DFT results

| formula | system | functional | remark | Zn 2p3/2 binding energy (referenced to the vacuum level of the adsorbate-free surface, calibrated to one measured line) [eV] |
|---|---|---|---|---|
| fluorinated wurtzite ZnO(10-10), with 11.9 F per nm² | surface Zn atom (bonded to 2 O and F, and to F of the adsorbate; 2.7 Å below the adsorbate-free surface's top heavy atom) beside reacted WF6 (split into F5W (on O and Zn) and F (on Zn)), coverage 0.75 per nm² | HSE06 ΔSCF on r²SCAN+rVV10 geometries | its lab check passed, but had no case like this; the surface is metastable, as it has a lower form; its calibration, in a metal, may not carry over; other products may be lower | 1028.91 |